{"compound": "divanadium nitride (V₂N)", "space_group": "P3̄1m", "system": "Be substitutional on vanadium", "method": "DFT (r2SCAN)", "Bader charge on Be [e]": 1.40, "Be magnetic moment [μ_B]": 0, "Ω_rel [Å3]": -2.9, "shortest Be-N interatomic distance [Å]": 1.83}